Computed values

scandium gallium arsenide (Sc10Ga3As3) [P-62m]; r²SCAN; number of 3d electrons per scandium atom in filled states 1.8; DOS-weighted average of E − EF over occupied Sc 3d states -1.61 eV; number of 4s electrons per gallium atom in filled states 1.3; DOS-weighted average of E − EF over occupied Ga 4s states -6.34 eV; number of 4p electrons per gallium atom in filled states 2.8; DOS-weighted average of E − EF over occupied Ga 4p states -1.68 eV
barium palladium antimonide (Ba3Pd4Sb4) [Pmmm]; r²SCAN+rVV10; number of 5p electrons per barium atom in filled states 6.0; DOS-weighted average of E − EF over occupied Ba 5p states -13.42 eV; number of 4d electrons per palladium atom in filled states 9.5; DOS-weighted average of E − EF over occupied Pd 4d states -2.72 eV; number of 5s electrons per antimony atom in filled states 1.7; DOS-weighted average of E − EF over occupied Sb 5s states -9.44 eV
bismuth phosphide (BiP) [C2/m]; r²SCAN+rVV10; number of 6s electrons per bismuth atom in filled states 1.9; DOS-weighted average of E − EF over occupied Bi 6s states -10.81 eV; number of 6p electrons per bismuth atom in filled states 3.0; DOS-weighted average of E − EF over occupied Bi 6p states -2.76 eV; number of 3p electrons per phosphorus atom in filled states 3.4; DOS-weighted average of E − EF over occupied P 3p states -3.98 eV
lanthanum rhodium silicide (LaRh3Si7) [R-3c]; r²SCAN; number of 3p electrons per silicon atom in filled states 2.6; DOS-weighted average of E − EF over occupied Si 3p states -4.75 eV
BiRhTe [Pmn21]; r²SCAN; number of 5s electrons per tellurium atom in filled states 1.8; DOS-weighted average of E − EF over occupied Te 5s states -11.96 eV; number of 5p electrons per tellurium atom in filled states 4.1; DOS-weighted average of E − EF over occupied Te 5p states -3.75 eV
Ba-Mg-In compound BaMg3In3 [Pmmn]; r²SCAN; number of 5p electrons per barium atom in filled states 6.0; DOS-weighted average of E − EF over occupied Ba 5p states -13.81 eV; number of 5s electrons per indium atom in filled states 1.5; DOS-weighted average of E − EF over occupied In 5s states -5.47 eV; number of 5p electrons per indium atom in filled states 3.1; DOS-weighted average of E − EF over occupied In 5p states -1.90 eV
Ba3AlN3 [P21/c]; r²SCAN; number of 5p electrons per barium atom in filled states 5.9; barycentre of the filled part of the Ba 5p band referenced to the valence band edge Ev -12.68 eV; number of 3p electrons per aluminum atom in filled states 1.1; barycentre of the filled part of the Al 3p band referenced to the valence band edge Ev -3.26 eV; number of 2p electrons per nitrogen atom in filled states 4.7; barycentre of the filled part of the N 2p band referenced to the valence band edge Ev -1.38 eV
ScPd9Sb2 [P4/mmm]; r²SCAN; number of 5p electrons per antimony atom in filled states 3.1; DOS-weighted average of E − EF over occupied Sb 5p states -5.05 eV